Relaxed structures from a DFT study of an In dangling bond (backed by two As and one O) near the interface of HfO2 on In-terminated InAs(001)

They can include metastable forms and reference structures, such as a clean host or a free molecule. Learned potentials proposed many of the starting structures, and made any amorphous part.

A reaction's end (As40H4Hf42In48NO95, net moment 1 μB), relaxed in r2SCAN:
230
Lattice="12.2171 0 0 0 12.2171 0 -0.5656 0.4822 28.2393" pbc="T T T"
O 0.847 0.739 0.038
In 12.012 2.761 0.225
In 5.893 3.249 0.18
In 8.615 6.887 0.402
In 9.289 11.899 0.437
In 2.863 0.138 0.676
In 2.755 6.522 0.753
As 10.668 7.963 1.6
As 1.2 4.627 1.702
As 7.363 4.891 1.692
As 10.359 1.615 1.847
As 7.353 10.785 1.781
As 4.566 1.674 1.918
As 4.528 8.032 1.857
As 1.317 10.703 1.995
In 2.887 3.236 3.235
In 11.902 6.223 3.198
In 9.022 9.279 3.237
In 11.999 0.123 3.342
In 8.84 3.291 3.259
In 5.892 6.327 3.347
In 5.965 0.1 3.432
In 2.889 9.282 3.489
As 1.348 1.7 4.79
As 10.433 4.727 4.813
As 4.341 4.777 4.829
As 1.27 7.677 4.825
As 7.483 7.808 4.838
As 7.445 1.714 4.889
As 10.443 10.832 4.855
As 4.415 10.839 4.97
In 12.021 3.206 6.32
In 11.996 9.272 6.335
In 8.954 0.142 6.405
In 2.823 0.181 6.382
In 5.865 3.24 6.367
In 2.809 6.24 6.41
In 8.94 6.251 6.381
In 5.962 9.288 6.43
As 4.326 1.727 7.9
As 10.525 1.663 7.871
As 1.26 4.743 7.927
As 7.382 4.765 7.91
As 4.378 7.765 7.904
As 10.464 7.775 7.899
As 1.331 10.791 7.861
As 7.475 10.806 7.969
In 8.982 3.221 9.344
In 2.853 9.285 9.447
In 12.001 12.284 9.397
In 5.848 12.354 9.369
In 2.813 3.247 9.462
In 5.876 6.283 9.504
In 11.982 6.306 9.481
In 8.973 9.232 9.538
As 7.445 1.665 10.777
As 1.261 1.655 10.889
As 10.428 4.755 10.94
As 4.394 10.813 10.94
As 4.279 4.814 11.008
As 1.288 7.832 11.02
As 10.634 10.683 10.999
As 7.409 7.741 11.098
In 8.945 12.259 12.225
In 5.985 3.251 12.289
In 11.937 3.17 12.412
In 2.794 12.34 12.386
In 8.949 6.159 12.647
In 2.72 6.312 12.639
In 5.87 9.334 12.622
In -0.025 9.341 12.814
As 4.445 1.688 13.658
As 10.217 1.695 13.749
As 7.636 10.825 13.94
As 1.229 4.58 14.047
As 7.239 4.641 14.098
As 4.149 7.969 14.123
As 10.563 7.682 14.191
As 1.48 11.075 14.244
H 7.605 7.598 14.448
In 5.933 12.395 15.143
In 3.159 3.247 15.281
In 11.762 0.409 15.361
In 8.499 2.762 15.503
In 11.512 5.575 15.537
N 7.472 7.68 15.455
In 5.683 6.373 15.553
In 9.092 9.345 15.73
H 8.098 6.983 15.869
In 3.211 9.737 15.952
O 11.039 10.779 16.033
O 10.06 4.162 16.138
O 3.981 5 16.064
O 5.122 10.829 16.233
O 6.668 1.709 16.448
O 2.741 1.752 16.604
O -0.152 2.011 16.789
O 9.407 1.726 17.186
O 1.567 9.276 17.302
H 8.578 9.61 17.367
O 10.94 8.316 17.621
O 11.791 5.363 17.701
O 5.617 6.381 17.73
O 8.447 6.484 17.736
Hf -0.313 10.099 17.7
Hf 10.712 3.236 17.834
O 4.128 9.054 17.806
Hf 1.462 1.704 18.017
Hf 3.885 5.324 18.07
Hf 5.667 10.372 18.195
Hf 5.842 1.838 18.289
O 4.701 3.387 18.299
O 0.803 11.961 18.279
O 7.519 11.43 18.544
O 4.904 12.308 18.493
O 2.286 3.941 18.551
Hf 10.257 6.711 18.553
O 2.293 6.558 18.702
O 10.175 10.968 18.657
Hf 9.078 0.516 18.805
O 6.886 8.898 19.034
Hf 7.077 6.817 19.059
Hf 2.567 8.691 19.076
O 0.12 3.09 19.206
O 9.775 4.592 19.193
O 7.557 2.054 19.278
Hf 0.78 5.164 19.445
O 2.607 1.315 19.673
O 10.038 2.127 19.652
O 0.476 9.62 19.668
Hf 8.66 9.969 19.676
O 2.91 10.61 19.737
O 9.029 7.8 19.877
O 11.77 6.857 20.01
O 4.368 5.136 20.063
O 7.235 5.068 20.112
Hf 3.475 3.249 20.23
O 4.336 7.934 20.188
O 5.328 10.484 20.249
Hf 8.476 3.507 20.34
O 5.053 1.925 20.424
Hf 1.217 11.505 20.363
Hf 4.228 12.155 20.456
O 11.739 12.541 20.584
O 8.984 11.864 20.759
O 2.145 4.927 20.998
Hf 11.546 2.387 21.108
O 1.848 7.877 21.124
O 10.23 9.556 21.232
Hf -0.045 8.44 21.274
O -0.284 4.543 21.399
Hf 3.469 6.531 21.417
O 6.883 7.313 21.458
Hf 5.621 8.925 21.482
O 7.678 9.777 21.686
O 1.24 2.541 21.823
O 2.637 12.182 21.816
O 5.806 12.373 21.892
O 9.73 3.244 22.006
Hf 8.883 7.988 22.011
O 6.982 3.299 22.055
O 8.887 5.877 22.053
Hf 10.571 11.528 22.073
O 0.406 10.462 22.167
O 3.73 2.937 22.28
Hf 6.912 5.32 22.338
O 5.008 5.631 22.523
Hf 5.51 1.986 22.593
O 11.2 1.181 22.718
O 10.86 7.472 22.658
Hf 10.572 5.119 22.808
O 4.238 8.078 22.776
Hf 1.425 4.48 22.889
Hf 7.168 11.424 23.115
Hf 2.321 1.464 23.206
O 5.595 10.13 23.22
O 2.741 5.895 23.326
O 9.042 12.28 23.423
O 0.095 5.662 23.834
Hf 9.84 1.971 23.969
O 8.604 8.072 23.978
O 10.844 10.636 24.039
O 4.081 1.069 24.094
O 6.698 1.076 24.078
O 11.11 3.534 24.131
O 1.892 3.168 24.325
O 1.03 0.44 24.355
O 6.864 5.367 24.359
Hf 4.536 6.16 24.436
Hf 0.731 10.606 24.352
Hf 4.275 9.276 24.541
O 9.836 5.753 24.683
O 0.392 8.604 24.694
O 2.751 10.595 24.706
Hf 10.596 7.845 24.804
O 8.392 3.046 24.885
O 7.764 10.551 24.937
O 5.768 7.837 25.062
O 3.203 7.673 25.259
O 4.145 4.556 25.439
O 10.633 0.974 25.527
Hf 9.609 11.224 25.634
Hf 11.595 4.829 25.715
Hf 7.482 8.61 25.71
Hf 7.006 1.839 25.93
Hf 8.259 4.894 25.878
O 9.715 9.156 26.041
O 5.066 10.463 26.038
Hf 3.925 12.268 25.981
Hf 1.361 7.389 26.089
O 1.385 5.357 26.18
Hf 0.331 1.013 26.284
Hf 2.537 3.679 26.29
O 11.537 6.839 26.252
O 0.219 11.122 26.312
O 2.428 1.442 26.532
O 8.21 0.501 26.637
O 0.279 3.14 26.568
O 8.105 6.779 26.608
O 5.276 1.295 26.687
O 6.913 3.657 26.96
O 10.043 4.35 26.971
H 2.91 6.725 27.408
O 1.023 8.463 27.739
O 6.931 8.919 27.66
O 10.081 11.193 27.661
O 3.513 11.488 27.843
O 3.361 4.066 28.003
In -0.409 10.023 28.143
In 5.178 10.113 28.197

A reaction's end (As40H4Hf42In48NO95, net moment 1 μB), relaxed in r2SCAN:
230
Lattice="12.2171 0 0 0 12.2171 0 -0.5656 0.4822 28.2393" pbc="T T T"
O 0.882 0.735 0.051
In 5.89 3.263 0.224
In 12.048 2.76 0.261
In 8.623 6.884 0.414
In 9.293 11.916 0.457
In 2.859 0.105 0.754
In 2.767 6.523 0.763
As 10.677 7.961 1.597
As 1.219 4.633 1.709
As 7.378 4.901 1.7
As 7.363 10.795 1.78
As 10.376 1.624 1.852
As 4.572 1.673 1.928
As 4.538 8.029 1.859
As 1.306 10.68 2.034
In 2.909 3.25 3.244
In 11.923 6.234 3.2
In 9.045 9.298 3.23
In 8.866 3.309 3.263
In 5.994 0.116 3.434
In 12.013 0.139 3.362
In 5.918 6.344 3.36
In 2.912 9.277 3.506
As 1.375 1.715 4.787
As 10.462 4.741 4.806
As 4.365 4.79 4.825
As 1.291 7.676 4.826
As 7.517 7.835 4.827
As 7.472 1.733 4.878
As 10.46 10.844 4.856
As 4.442 10.853 4.955
In 12.06 3.232 6.308
In 12.034 9.293 6.319
In 2.866 0.201 6.362
In 8.986 0.176 6.391
In 5.892 3.253 6.35
In 2.834 6.247 6.403
In 8.981 6.284 6.357
In 6.002 9.323 6.409
As 1.382 10.809 7.835
As 4.362 1.74 7.893
As 10.564 1.693 7.852
As 1.303 4.749 7.932
As 7.417 4.795 7.865
As 4.428 7.78 7.865
As 10.515 7.793 7.885
As 7.498 10.857 7.953
In 9.023 3.277 9.283
In -0.151 12.322 9.343
In 5.89 0.18 9.369
In 2.928 9.31 9.388
In 2.851 3.249 9.451
In -0.183 6.329 9.461
In 5.904 6.286 9.451
In 9.021 9.283 9.465
As 7.466 1.774 10.752
As 1.299 1.668 10.896
As 10.452 4.791 10.918
As 10.682 10.727 10.934
As 4.438 10.829 10.935
As 4.333 4.824 10.995
As 1.409 7.834 10.979
As 7.446 7.782 11.016
In 9.046 12.39 12.071
In 6.035 3.338 12.321
In 11.958 3.211 12.37
In 2.858 12.366 12.369
In 5.948 9.337 12.549
In 2.816 6.33 12.625
In 8.977 6.266 12.559
In 0.1 9.393 12.665
As 4.526 1.692 13.665
As 10.255 1.727 13.748
As 7.707 10.965 13.778
As 1.25 4.608 14.022
As 10.747 7.63 14.04
As 7.367 4.721 14.15
As 4.305 7.956 14.178
As 1.556 11.081 14.254
H 7.635 7.92 15.072
In 3.065 3.141 15.225
In 9.559 9.658 15.161
In 5.996 12.387 15.157
In 11.886 0.479 15.303
In 8.517 2.73 15.508
In 5.54 6.049 15.501
In 11.528 5.534 15.55
N 7.79 8.459 15.92
In 3.225 9.711 15.947
O 11.057 10.857 16.041
O 3.879 4.88 16.094
H 6.949 9.015 16.064
O 10.043 4.161 16.166
O 5.299 10.744 16.226
O 6.669 1.703 16.487
O 2.708 1.692 16.614
H 7.968 7.778 16.686
O -0.15 2.044 16.79
O 9.415 1.698 17.2
O 1.522 9.231 17.321
O 10.822 8.335 17.584
O 11.764 5.371 17.729
O 5.582 6.335 17.684
O 8.365 6.52 17.739
Hf -0.331 10.069 17.733
Hf 10.687 3.23 17.849
O 4.098 9.073 17.815
Hf 1.436 1.689 18.032
Hf 3.84 5.279 18.098
Hf 5.653 10.37 18.212
Hf 5.816 1.814 18.309
O 4.666 3.352 18.332
O 0.758 11.942 18.282
O 7.521 11.399 18.507
O 4.872 12.284 18.511
O 2.249 3.911 18.578
Hf 10.206 6.713 18.552
O 10.086 10.872 18.618
O 2.276 6.539 18.716
Hf 9.063 0.497 18.805
O 6.962 8.9 18.874
Hf 6.99 6.801 19.088
Hf 2.539 8.675 19.081
O 0.085 3.085 19.222
O 9.721 4.594 19.184
O 7.534 2.013 19.301
Hf 0.739 5.158 19.464
O 2.568 1.268 19.69
O 10.008 2.122 19.663
O 0.43 9.622 19.674
Hf 8.62 9.968 19.75
O 2.886 10.578 19.773
O 8.997 7.79 19.898
O 11.733 6.874 19.998
O 4.337 5.106 20.076
O 7.202 5.053 20.11
O 4.36 7.901 20.185
Hf 3.428 3.214 20.265
Hf 8.447 3.489 20.349
O 5.337 10.444 20.275
Hf 1.201 11.514 20.379
O 5.01 1.89 20.451
Hf 4.215 12.117 20.488
O 11.704 12.527 20.578
O 8.978 11.853 20.749
O 2.116 4.93 21.007
Hf 11.522 2.381 21.117
O 1.829 7.88 21.107
Hf -0.071 8.44 21.291
O 10.206 9.547 21.256
O -0.311 4.542 21.399
Hf 3.44 6.521 21.421
O 6.855 7.312 21.442
Hf 5.583 8.909 21.546
O 7.649 9.765 21.714
O 1.235 2.534 21.808
O 2.624 12.172 21.837
O 5.787 12.349 21.916
O 9.706 3.24 22.007
Hf 8.862 7.968 22.032
O 6.95 3.286 22.059
O 8.854 5.865 22.061
Hf 10.556 11.523 22.095
O 0.385 10.458 22.17
O 3.714 2.947 22.303
Hf 6.887 5.3 22.357
O 4.991 5.657 22.523
Hf 5.48 1.965 22.615
O 11.189 1.176 22.724
O 10.839 7.457 22.66
Hf 10.545 5.11 22.819
O 4.177 8.09 22.789
Hf 1.401 4.478 22.899
Hf 2.296 1.46 23.23
Hf 7.141 11.423 23.177
O 2.72 5.889 23.326
O 5.572 10.118 23.266
O 9.02 12.282 23.407
O 0.071 5.657 23.837
Hf 9.829 1.957 23.992
O 8.582 8.066 23.989
O 4.064 1.06 24.091
O 6.677 1.066 24.1
O 11.093 3.525 24.128
O 10.825 10.639 24.051
O 1.856 3.164 24.325
O 1.003 0.427 24.358
O 6.836 5.351 24.363
Hf 4.514 6.149 24.446
Hf 0.708 10.596 24.38
Hf 4.245 9.266 24.582
O 9.817 5.746 24.685
O 0.369 8.589 24.698
O 2.728 10.59 24.735
Hf 10.576 7.833 24.821
O 8.375 3.038 24.885
O 7.755 10.55 24.97
O 5.749 7.822 25.067
O 3.182 7.653 25.272
O 4.126 4.529 25.414
O 10.628 0.963 25.538
Hf 11.574 4.816 25.724
Hf 7.46 8.6 25.733
Hf 9.608 11.217 25.676
Hf 8.248 4.882 25.901
Hf 6.996 1.837 25.954
Hf 3.904 12.26 26.007
Hf 1.339 7.375 26.108
O 9.701 9.145 26.053
O 5.047 10.444 26.065
O 1.364 5.342 26.182
Hf 0.333 1.006 26.307
Hf 2.528 3.669 26.298
O 11.517 6.825 26.265
O 0.195 11.11 26.324
O 2.418 1.451 26.492
O 8.213 0.503 26.646
O 0.255 3.128 26.575
O 8.094 6.773 26.608
O 5.269 1.274 26.691
O 6.903 3.651 26.974
O 10.018 4.348 26.967
H 2.888 6.715 27.404
O 1.017 8.458 27.744
O 6.924 8.909 27.671
O 10.078 11.192 27.682
O 3.492 11.496 27.857
O 3.369 4.08 27.987
In -0.414 10.012 28.183
In 5.173 10.113 28.228

A reaction's end (As40H4Hf42In48NO95, net moment 1 μB), relaxed in r2SCAN:
230
Lattice="12.2171 0 0 0 12.2171 0 -0.5656 0.4822 28.2393" pbc="T T T"
O 0.891 0.737 0.05
In 5.907 3.248 0.214
In 12.058 2.754 0.256
In 8.63 6.881 0.432
In 9.307 11.911 0.444
In 2.878 0.107 0.729
In 2.776 6.53 0.768
As 10.68 7.973 1.61
As 1.219 4.639 1.711
As 7.375 4.896 1.707
As 10.375 1.625 1.848
As 7.367 10.8 1.776
As 4.572 1.676 1.931
As 4.541 8.046 1.863
As 1.314 10.689 2.021
In 2.903 3.251 3.245
In 11.917 6.236 3.204
In 9.032 9.301 3.239
In 12.009 0.137 3.349
In 8.862 3.302 3.267
In 5.987 0.113 3.435
In 5.906 6.347 3.352
In 2.902 9.285 3.506
As 1.354 1.72 4.788
As 10.446 4.745 4.815
As 4.348 4.807 4.827
As 1.274 7.691 4.833
As 7.491 7.836 4.835
As 7.457 1.737 4.888
As 10.447 10.857 4.857
As 4.425 10.862 4.967
In 12.034 3.228 6.315
In 5.877 3.275 6.345
In 12.006 9.302 6.323
In 2.833 0.205 6.368
In 8.966 0.176 6.401
In 2.809 6.257 6.407
In 8.95 6.281 6.362
In 5.966 9.315 6.419
As 10.531 1.701 7.872
As 4.322 1.777 7.872
As 1.264 4.767 7.932
As 7.39 4.802 7.893
As 4.368 7.802 7.894
As 10.475 7.803 7.881
As 1.338 10.823 7.853
As 7.476 10.84 7.952
In 5.849 0.196 9.308
In 9 3.284 9.322
In 2.807 3.267 9.448
In 2.852 9.322 9.434
In 12.016 12.322 9.372
In 5.868 6.316 9.456
In 11.986 6.342 9.46
In 8.986 9.268 9.488
As 7.444 1.72 10.726
As 1.251 1.694 10.894
As 10.42 4.827 10.947
As 4.379 10.905 10.892
As 4.289 4.846 10.99
As 7.388 7.8 11.045
As 1.288 7.864 11.025
As 10.632 10.718 10.966
In 8.952 12.323 12.133
In 5.966 3.267 12.243
In 11.937 3.237 12.388
In 2.774 12.376 12.38
In 5.943 9.494 12.502
In 2.736 6.329 12.599
In 8.905 6.268 12.598
In -0.07 9.361 12.776
As 4.449 1.71 13.645
As 10.244 1.706 13.71
As 7.725 10.896 13.905
As 7.396 4.554 14.028
As 4.046 8.253 13.957
As 1.235 4.63 14.056
As 10.506 7.675 14.198
As 1.446 11.088 14.244
H 5.144 7.478 14.8
In 5.949 12.407 15.096
In 11.792 0.457 15.319
In 3.144 3.247 15.252
In 8.538 2.658 15.487
In 11.469 5.551 15.522
H 6.842 9.168 15.748
In 5.97 5.93 15.776
In 9.364 9.472 15.79
In 3.166 9.847 15.983
O 10.019 4.146 16.15
O 4.039 4.957 16.087
O 10.989 10.848 16.082
O 5.043 10.903 16.192
O 6.682 1.713 16.445
O 2.686 1.763 16.575
N 7.346 9.213 16.633
O -0.182 2.033 16.787
H 7.431 8.244 16.946
O 9.408 1.683 17.221
O 1.535 9.255 17.327
O 10.696 8.425 17.529
O 11.738 5.401 17.695
O 8.341 6.578 17.746
Hf 10.668 3.241 17.847
O 4.15 9.06 17.783
Hf -0.29 10.157 17.759
O 5.615 6.297 17.875
Hf 1.434 1.74 18.002
Hf 3.857 5.265 18.105
Hf 5.799 10.301 18.08
O 0.749 11.954 18.245
Hf 5.845 1.816 18.285
O 4.659 3.332 18.299
Hf 10.189 6.738 18.515
O 4.975 12.264 18.464
O 2.245 3.904 18.567
O 7.569 11.383 18.607
O 2.282 6.533 18.682
O 10.119 10.891 18.671
Hf 9.095 0.49 18.848
Hf 2.611 8.667 19.067
O 0.075 3.118 19.201
O 9.697 4.605 19.171
Hf 7.045 6.795 19.206
O 6.91 8.865 19.247
O 7.549 2.013 19.31
Hf 0.747 5.188 19.444
O 2.562 1.233 19.637
O 10.028 2.133 19.677
O 0.426 9.644 19.678
O 2.888 10.577 19.737
Hf 8.643 9.973 19.833
O 11.755 6.899 19.949
O 9.062 7.764 19.941
O 4.325 5.057 20.096
O 7.211 5.027 20.183
O 4.37 7.873 20.168
O 5.34 10.44 20.196
Hf 3.409 3.192 20.276
O 5.004 1.888 20.428
Hf 8.462 3.475 20.374
Hf 1.243 11.539 20.38
Hf 4.266 12.096 20.409
O 11.734 12.539 20.575
O 9.007 11.865 20.815
O 2.103 4.964 21
Hf 11.55 2.389 21.112
O 1.858 7.88 21.092
Hf -0.041 8.441 21.27
O 10.24 9.552 21.296
O -0.301 4.545 21.403
Hf 3.477 6.514 21.429
O 6.898 7.283 21.517
Hf 5.647 8.923 21.466
O 1.29 2.545 21.757
O 7.703 9.76 21.767
O 2.675 12.184 21.808
O 5.844 12.341 21.867
O 9.734 3.228 22.025
O 6.98 3.256 22.088
O 8.883 5.845 22.1
Hf 8.9 7.943 22.069
Hf 10.61 11.526 22.12
O 0.432 10.476 22.174
O 3.739 2.948 22.304
Hf 6.918 5.274 22.404
O 5.02 5.628 22.537
Hf 5.499 1.938 22.59
O 11.237 1.188 22.731
O 10.881 7.442 22.664
Hf 10.578 5.101 22.839
O 4.239 8.086 22.754
Hf 1.43 4.486 22.896
Hf 2.327 1.457 23.207
O 5.6 10.129 23.214
Hf 7.179 11.42 23.157
O 2.75 5.889 23.333
O 9.069 12.272 23.458
O 0.106 5.654 23.851
Hf 9.862 1.959 23.998
O 8.634 8.046 24.024
O 4.086 1.049 24.077
O 6.699 1.058 24.085
O 11.129 3.524 24.146
O 10.874 10.633 24.062
O 1.88 3.156 24.313
O 1.047 0.425 24.356
O 6.856 5.345 24.409
Hf 0.758 10.593 24.379
Hf 4.549 6.145 24.453
Hf 4.297 9.264 24.536
O 9.855 5.741 24.713
O 0.413 8.587 24.703
O 2.774 10.585 24.715
Hf 10.625 7.832 24.835
O 8.409 3.039 24.894
O 7.781 10.531 24.961
O 5.789 7.829 25.059
O 3.225 7.659 25.26
O 4.156 4.526 25.422
O 10.662 0.965 25.546
Hf 11.615 4.818 25.736
Hf 7.495 8.593 25.741
Hf 9.629 11.218 25.657
Hf 7.015 1.832 25.939
Hf 8.285 4.876 25.924
O 5.079 10.447 26.044
Hf 3.93 12.249 25.988
Hf 1.388 7.376 26.105
O 9.749 9.149 26.063
O 1.407 5.345 26.182
Hf 0.363 1.004 26.303
Hf 2.556 3.66 26.292
O 11.562 6.827 26.279
O 0.253 11.113 26.329
O 2.447 1.443 26.503
O 8.228 0.497 26.635
O 0.298 3.131 26.581
O 8.122 6.766 26.633
O 5.288 1.273 26.678
O 6.934 3.636 26.986
O 10.06 4.339 26.989
H 2.924 6.719 27.418
O 1.046 8.461 27.743
O 6.941 8.906 27.677
O 10.103 11.202 27.672
O 3.515 11.487 27.844
O 3.386 4.067 27.989
In -0.395 10.013 28.164
In 5.19 10.111 28.209

A reaction's end (As40H4Hf42In48NO95, net moment 1 μB), relaxed in r2SCAN:
230
Lattice="12.2171 0 0 0 12.2171 0 -0.5656 0.4822 28.2393" pbc="T T T"
O 0.878 0.742 0.043
In 12.032 2.764 0.246
In 5.894 3.252 0.212
In 8.613 6.878 0.415
In 9.28 11.906 0.461
In 2.852 0.105 0.747
In 2.751 6.52 0.767
As 10.662 7.955 1.608
As 1.199 4.628 1.712
As 7.367 4.89 1.704
As 10.364 1.62 1.848
As 7.348 10.786 1.79
As 4.56 1.672 1.929
As 4.522 8.028 1.863
As 1.296 10.68 2.031
In 2.885 3.235 3.247
In 11.895 6.218 3.209
In 9.015 9.276 3.242
In 8.844 3.288 3.271
In 5.962 0.101 3.441
In 11.99 0.127 3.36
In 5.889 6.326 3.356
In 2.886 9.266 3.511
As 1.346 1.7 4.795
As 10.431 4.722 4.82
As 4.336 4.776 4.831
As 1.26 7.665 4.833
As 7.478 7.809 4.838
As 7.444 1.713 4.889
As 10.431 10.832 4.854
As 4.413 10.837 4.972
In 12.019 3.2 6.322
In 11.986 9.271 6.324
In 8.952 0.146 6.403
In 2.821 0.176 6.378
In 5.857 3.234 6.357
In 2.798 6.228 6.408
In 8.928 6.246 6.372
In 5.958 9.29 6.427
As 1.32 10.788 7.847
As 4.324 1.72 7.897
As 10.522 1.66 7.873
As 1.254 4.734 7.933
As 7.374 4.756 7.898
As 4.374 7.756 7.89
As 10.452 7.773 7.884
As 7.474 10.811 7.963
In 8.971 3.221 9.324
In 2.802 3.23 9.447
In 2.845 9.277 9.407
In 12 12.278 9.379
In 5.857 12.361 9.355
In 5.862 6.268 9.473
In 11.961 6.301 9.453
In 8.972 9.235 9.511
As 7.443 1.674 10.782
As 1.25 1.645 10.887
As 10.399 4.769 10.931
As 4.388 10.803 10.899
As 4.276 4.799 10.995
As 1.28 7.823 10.986
As 10.627 10.681 10.987
As 7.386 7.749 11.063
In 8.923 12.232 12.196
In 5.972 3.255 12.276
In 2.821 12.336 12.334
In 11.895 3.165 12.364
In 8.919 6.21 12.602
In 2.686 6.288 12.578
In 5.846 9.326 12.571
In -0.027 9.323 12.763
As 4.461 1.664 13.657
As 10.213 1.664 13.736
As 7.65 10.777 13.934
As 1.208 4.552 14.011
As 7.277 4.635 14.087
As 4.132 7.912 14.092
As 10.547 7.66 14.18
As 1.537 11.055 14.208
H 7.641 7.885 14.791
In 5.973 12.369 15.111
In 3.096 3.185 15.231
In -0.29 0.508 15.274
In 5.562 6.147 15.433
In 8.524 2.747 15.48
In 11.519 5.564 15.502
N 7.138 7.746 15.659
In 9.53 9.61 15.805
H 6.718 8.635 15.913
In 3.231 9.687 15.926
O 10.069 4.164 16.128
O 3.91 4.919 16.086
O 11.24 10.895 16.062
O 5.186 10.77 16.214
O 6.674 1.692 16.443
H 7.783 7.403 16.394
O 2.74 1.734 16.621
O -0.121 2.04 16.793
O 9.42 1.741 17.183
O 1.583 9.255 17.329
O 10.851 8.421 17.589
O 11.79 5.407 17.695
O 5.621 6.331 17.704
O 8.433 6.545 17.711
Hf 10.712 3.255 17.823
O 4.141 9.05 17.811
Hf -0.207 10.17 17.767
Hf 1.476 1.736 18.042
Hf 3.893 5.299 18.087
Hf 5.675 10.38 18.182
Hf 5.847 1.826 18.274
O 4.704 3.369 18.323
O 0.823 11.968 18.312
Hf 10.257 6.757 18.527
O 7.538 11.426 18.5
O 4.906 12.3 18.5
O 2.284 3.919 18.575
O 10.12 10.916 18.588
O 2.314 6.551 18.718
Hf 9.08 0.525 18.782
O 7.001 8.918 18.832
Hf 7.047 6.822 19.056
Hf 2.598 8.684 19.097
O 0.109 3.117 19.208
O 9.757 4.616 19.165
O 7.558 2.046 19.273
Hf 0.775 5.179 19.446
O 10.04 2.138 19.645
O 2.606 1.288 19.697
O 0.493 9.647 19.698
Hf 8.655 9.992 19.72
O 2.931 10.598 19.777
O 9.033 7.811 19.884
O 11.772 6.899 19.982
O 4.368 5.116 20.082
O 7.239 5.079 20.101
O 4.378 7.922 20.195
O 5.38 10.451 20.25
Hf 3.474 3.233 20.259
Hf 8.479 3.515 20.326
O 5.051 1.906 20.445
Hf 1.258 11.54 20.417
Hf 4.266 12.133 20.474
O 11.75 12.543 20.579
O 9.015 11.873 20.724
O 2.138 4.94 21.001
Hf 11.547 2.4 21.105
O 1.859 7.884 21.12
O 10.242 9.568 21.237
Hf -0.036 8.454 21.291
O -0.287 4.56 21.392
Hf 3.469 6.526 21.423
O 6.883 7.335 21.432
Hf 5.611 8.926 21.543
O 7.68 9.788 21.699
O 1.253 2.544 21.814
O 2.681 12.188 21.847
O 5.822 12.36 21.911
O 6.977 3.305 22.05
O 9.728 3.26 21.991
Hf 8.89 7.993 22.017
O 8.88 5.89 22.056
Hf 10.581 11.541 22.08
O 0.421 10.479 22.182
O 3.745 2.955 22.3
Hf 6.915 5.32 22.341
O 5.019 5.671 22.525
Hf 5.514 1.981 22.605
O 11.203 1.196 22.712
O 10.864 7.476 22.653
Hf 10.567 5.126 22.809
O 4.206 8.101 22.792
Hf 1.42 4.491 22.891
Hf 2.329 1.478 23.234
Hf 7.167 11.433 23.176
O 2.746 5.895 23.326
O 5.597 10.13 23.264
O 9.039 12.296 23.387
O 0.091 5.669 23.832
Hf 9.842 1.971 23.978
O 8.605 8.086 23.98
O 10.84 10.651 24.041
O 4.093 1.078 24.102
O 6.702 1.076 24.098
O 11.108 3.539 24.121
O 1.882 3.181 24.324
O 1.026 0.442 24.353
O 6.863 5.366 24.354
Hf 4.539 6.163 24.447
Hf 0.723 10.611 24.378
Hf 4.264 9.279 24.578
O 9.835 5.759 24.679
O 0.39 8.603 24.695
O 2.744 10.601 24.738
Hf 10.596 7.847 24.812
O 8.392 3.049 24.883
O 7.78 10.564 24.973
O 5.771 7.838 25.068
O 3.204 7.665 25.275
O 4.147 4.549 25.427
O 10.639 0.978 25.527
Hf 11.591 4.829 25.716
Hf 7.483 8.611 25.731
Hf 9.634 11.229 25.676
Hf 8.262 4.894 25.889
Hf 7.014 1.847 25.953
Hf 3.924 12.277 26.009
Hf 1.356 7.388 26.104
O 9.726 9.154 26.052
O 5.064 10.461 26.064
O 1.38 5.356 26.179
Hf 0.345 1.023 26.297
Hf 2.542 3.684 26.297
O 11.534 6.837 26.257
O 0.186 11.126 26.318
O 2.431 1.462 26.495
O 8.228 0.514 26.649
O 0.269 3.14 26.57
O 8.109 6.782 26.608
O 5.287 1.292 26.704
O 6.917 3.664 26.968
O 10.036 4.356 26.963
H 2.891 6.724 27.414
O 1.018 8.466 27.744
O 6.928 8.912 27.669
O 10.077 11.193 27.689
O 3.497 11.501 27.854
O 3.374 4.085 27.994
In -0.418 10.013 28.177
In 5.172 10.112 28.224
